First-principles data

| formula | space group | method | remark | lowest zone-centre optic mode frequency (negative when imaginary) [cm-1] |
|---|---|---|---|---|
| intermetallic Mg3Y2Mn | P4/mmm, No. 123 | r2SCAN | doubtful: it relaxed to a cell whose proportions differ from the given one's by over 8% | 90.45 |